La2Sc2Ge2C (I4/mmm)
functional: PBEsol
mean atomic volume: 22.3 Å³/atom

orthorhombic WMoSe₃Te (No. 25), neutral W vacancy (next to 4 Se and 2 Te), 24-atom simulation cell
functional: r2SCAN+rVV10
average outward displacement of the defect's nearest neighbors: 0.010 Å
greatest distance moved by any host atom: 0.254 Å